{"compound": "(010)-oriented ordered Sc0.5In0.25Ga0.25N surface", "space_group": "P21/m", "system": "slab thickness = 7.9 Å", "method": "r2SCAN", "calculated electronic band gap [eV]": 1.0}
{"compound": "ordered Ge2.5Si0.5N4", "space_group": "F-43m", "system": "neutral missing N atom (next to 4 Ge), 28-site supercell", "method": "PBEsol", "average outward movement of the atoms coordinating the defect site [angstrom]": -0.010, "max. displacement of host atoms [angstrom]": 0.167}
{"compound": "ordered Mg0.25Zn0.75SiO3", "space_group": "C2", "method": "MACE-MPA-0 (machine-learned potential)", "bulk elastic modulus [GPa]": 80}
{"compound": "(11-20)-oriented copper indium oxide surface", "space_group": "R3m", "system": "slab thickness = 7.0 Å", "method": "r2SCAN", "E_vac − E_CBM [eV]": 4.7}
{"compound": "GST124", "space_group": "R-3m", "system": "Ga at the Ge position, sublattice concentration 1/4", "method": "rev-vdW-DF2", "average DOS within approximately ±0.4 eV of the Fermi level [states/eV per atom]": 0.452}
{"compound": "LiMgH3", "space_group": "R3c", "system": "neutral missing Mg atom, 70-site supercell", "method": "PBEsol", "net spin magnetization integrated over the cell [μB]": 2, "maximum atom-resolved spin moment [μB]": 0.109}
{"compound": "titanium monosilicide", "system": "slab model of the (100) surface, ca. 7 Å thick, outermost titanium exchanged for hafnium", "method": "LDA", "calculated electronic band gap [eV]": 0.0}
{"compound": "(010)-oriented orthorhombic copper germanium selenide surface", "system": "slab thickness = 11.9 Å", "method": "r2SCAN", "remark": "doubtful", "average DOS within approximately ±0.2 eV of the Fermi level [states/eV per atom]": 0.117}